Calculated properties

1. IrTe$_2$ (space group #164): r²SCAN high-energy cut-off of the phonon spectrum 21 meV
2. CaNb2Ru3 (space group P4/mmm): r²SCAN high-energy cut-off of the phonon spectrum 34 meV
3. Nb$_6$Zn$_7$ (space group #166): r²SCAN high-energy cut-off of the phonon spectrum 37 meV
4. ZrGeSb (space group #129): PBEsol + SOC high-energy cut-off of the phonon spectrum 29 meV
5. DyAuIn (space group #189): r²SCAN high-energy cut-off of the phonon spectrum 21 meV
6. HoRh (space group Pm-3m): r²SCAN high-energy cut-off of the phonon spectrum 20 meV
7. Ta4NbW (space group P4/mmm): PBEsol + SOC high-energy cut-off of the phonon spectrum 26 meV
8. L12 ScAl$_3$ (space group #221): r²SCAN high-energy cut-off of the phonon spectrum 44 meV
9. AuCd-type MoIr: r²SCAN high-energy cut-off of the phonon spectrum 33 meV
10. ordered Hf$_{0.5}$Zr$_{0.5}$O$_2$ (space group #2), conduction electrons: PBEsol on HSE06 bands high-energy cut-off of the phonon spectrum 100 meV
11. ZrSiO$_4$ (space group #141), conduction electrons: PBEsol on HSE06 bands high-energy cut-off of the phonon spectrum 137 meV
12. ZrPd$_2$Si$_2$ (space group #139): r²SCAN high-energy cut-off of the phonon spectrum 65 meV
13. SrBi$_3$ (space group #221): PBEsol + SOC high-energy cut-off of the phonon spectrum 14 meV
14. Er$_2$CdGe$_2$ (space group #127): r²SCAN high-energy cut-off of the phonon spectrum 31 meV
15. Cu$_2$HfIn (space group #225): r²SCAN high-energy cut-off of the phonon spectrum 24 meV
16. ScNbB$_4$ (space group #71): r²SCAN high-energy cut-off of the phonon spectrum 110 meV